Computed values

NiCu [P-6m2] was studied in DFT-PBE, where its average Fermi velocity equals 3.275 10⁵ m/s, its Drude plasma energy ħω_p averaged over directions equals 5.271 eV, its in-plane Drude plasma frequency equals 5.648 eV, its c-axis Drude plasma frequency equals 4.424 eV, its ρ × λ (directional average) equals 6.954 10⁻¹⁶ Ω m² and its (ρλ)_ab equals 5.873 10⁻¹⁶ Ω m².

Within DFT-PBE, RuZrN₂ [#187] (in the ZrTiN₂ lattice) (remark: doubtful) is found to have an average Fermi velocity of 2.496 10⁵ m/s.